DFT results

Task: estimate the HSE06 on r2SCAN geometries result for an O atom (bonded to 2 In, 1 Ga and 1 Zn; 3.04 Å from the defect) at an O vacancy holding two H (charge 0; as two H on metals; the missing O was bonded to 2 Ga and 1 Zn; nearest metals Ga at 1.7 Å, Ga at 1.9 Å, Zn at 2.0 Å, Zn at 3.8 Å and In at 3.9 Å) in amorphous InGaZnO4 (a-InGaZnO4) (remark: such values missed their lab check; a learned potential made the glass).
Answer: electric quadrupole coupling constant C_Q of the O-17 nucleus 2.90 MHz